| compound | theory | interatomic distance R(In-N) of the newly created bond in the first product [angstrom] | first-product Mayer bond order for the newly created In–N bond | q_In (Hirshfeld, product 1) [e] | r(H–Cl) for the bond formed in the second product [angstrom] | second-product Mayer bond order for the newly created H–Cl bond |
|---|---|---|---|---|---|---|
| the gas-phase protolysis InCl3 + (CH3)2NNH2 → In(CH3N(CH3)NH)Cl2 + HCl | ωB97X-D3(BJ) | 2.03 | 1.10 | 0.62 | 1.28 | 0.99 |